{"compound": "GaAl₂In₃Sb₆", "space_group": "P31m", "method": "sX-LDA", "mean atomic volume [Å3/atom]": 30.7}
{"compound": "PdAuZrMg", "space_group": "F4̄3m", "method": "PBEsol+SOC", "near-Fermi-level density of states (DOS, window half-width ≈ 0.2 eV) [states/eV per atom]": 0.663, "Fermi-surface average of v_F [10⁵ m/s]": 4.598, "polycrystalline shear modulus in the Voigt-Reuss-Hill approximation [GPa]": 34.40, "Hill-averaged Young's modulus [GPa]": 95.09, "elastic stiffness constant C11 [GPa]": 164.6, "elastic stiffness constant C12 [GPa]": 119.1}